DFT results

P21/m HfTe3(001) on P4/nmm WO3(001) | r2SCAN+rVV10 (remark: this method failed a lab check: work of separation) | work of separation: 0.32 J/m²
TiAl(101) on Hf-ended SrHfO3(010) (orthorhombic perovskite structure) | r2SCAN+rVV10 (remark: this method failed a lab check: a work of adhesion's change between two substrates) | work of separation: 1.56 J/m² | work of adhesion (at most twice the metal's surface energy): 1.56 J/m² | contact angle: 104 degrees
Fm-3m CsF(100)/F-43m ZnS(110) interface | r2SCAN+rVV10 | work of separation: 0.33 J/m² | shortest distance across: 1.90 Å | interface dipole: -1.68 eV
P4/nmm LaOF(001)/Fm-3m Al(100) interface | r2SCAN+rVV10 (remark: this method missed its lab check) | electronic permittivity of the film along the normal: 3.15
C2/c Cu6Sn5(001)/F-43m ZrCoBi(110) interface | r2SCAN+rVV10 | shortest distance across: 2.57 Å | interface dipole: 0.74 eV
SbZr/amorphous SiO2 | DFT (r2SCAN) (remark: a learned potential made the glass) | effective work function: 4.146 eV | work function of the parted electrode: 4.297 eV | unrelaxed work of separation: 0.281 J/m²
Mo3Sr/amorphous HfSiO4 | DFT (r2SCAN) (remark: a learned potential made the glass; this method failed a lab check: effective work function on HfO₂) | effective work function: 3.604 eV
P63/mmc Al5C3N(0001) on I4/mmm OsAl2(101) | r2SCAN+rVV10 | work of separation: 2.04 J/m² | shortest distance across: 2.01 Å | interface dipole: -1.24 eV
F-43m GaAs(110)/P-1 Ca2V2O7(001) interface | r2SCAN+rVV10 with HSE06 band edges | valence offset (film less substrate): 3.56 eV | conduction offset (film less substrate): 0.36 eV
junction between Ba0.5Sr0.5Hf0.75Sn0.25O3 and La0.5Bi0.5LuO3 on Ba0.5Sr0.5Hf0.75Sn0.25O3(001) | a dielectric-dependent hybrid + SOC | hole barrier from the first layer into the second: -1.364 eV | calculated first layer's gap: 6.441 eV | calculated second layer's gap: 3.948 eV
Fm-3m Ag(100)/C2/m TaSb2(20-1) interface | r2SCAN+rVV10 | work of separation: 1.57 J/m² | shortest distance across: 2.66 Å | contact potential: -0.59 eV
GaSe/ZnPS3 van der Waals heterostructure | r2SCAN+rVV10 | binding energy: 13.00 meV/Å² | spacing: 3.577 Å | interface dipole: 0.028 eV
amorphous Ta0.8Sc0.2O1.97N0.22/4H-SiC insulator-semiconductor interface | r2SCAN with hybrid band edges (remark: a learned potential made the glass) | hole barrier: 1.542 eV
crystalline Mo3TiN4 on amorphous HfSiO4 with 7 O/nm² between them | r2SCAN with HSE06 band edges (remark: a learned potential made the glass; doubtful) | hole barrier: 2.89 eV
amorphous B0.6Hf0.4O1.03N0.44/4H-SiC insulator-semiconductor interface | r2SCAN with hybrid band edges (remark: a learned potential made the glass) | hole barrier: 1.293 eV
AlN(000-1)/Sc interface | DFT (r2SCAN) | interface energy: -0.84 J/m²
Imma BaAg2(011)/Fm-3m PtIn2(110) interface | r2SCAN+rVV10 | work of separation: 1.43 J/m² | shortest distance across: 2.84 Å | contact potential: -2.18 eV
Pnma Co2Si(001)/Cmc21 BaMgF4(010) interface | r2SCAN+rVV10 (remark: this method failed a lab check: work of separation) | work of separation: 0.49 J/m²
I-42d CuAlSe2(101) on I-42d ZnGeAs2(101), fit 2 | r2SCAN+rVV10 with dielectric-dependent hybrid r2SCAN band edges (remark: this method missed its lab check) | valence offset (film less substrate): -1.21 eV | conduction offset (film less substrate): 0.37 eV
Fd-3m Ti2C(110)/Fm-3m CaO(100) interface | r2SCAN+rVV10 (remark: this method failed a lab check: work of separation) | work of separation: 1.26 J/m²
In(101)/ZnGa2O4(001) | r2SCAN+rVV10 (remark: this method failed a lab check: a work of adhesion's change between two substrates) | work of separation: 0.94 J/m² | work of adhesion (at most twice the metal's surface energy): 0.94 J/m² | contact angle: 35 degrees
largely disordered CaPd on amorphous HfO2 with 2 O/nm² between them | r2SCAN with HSE06 band edges (remark: a learned potential made the glass; doubtful) | hole barrier: 4.50 eV
B in place of Ge or Si at the interface of Si0.5Ge0.5 on Si(001), 1.69×10¹⁴ per cm² | DFT (r2SCAN) (remark: the alloy is an ordered stand-in) | segregation energy (from the interior of Si): -0.17 eV | segregation energy (from the interior of Si0.5Ge0.5): 0.05 eV | partition energy (inside Si0.5Ge0.5 less inside Si): -0.22 eV
Pc Ag2ZnSiO4(010) on P42/nmc ZrO2(100) | r2SCAN+rVV10 with HSE06 band edges | valence offset (film less substrate): 0.76 eV | conduction offset (film less substrate): -2.75 eV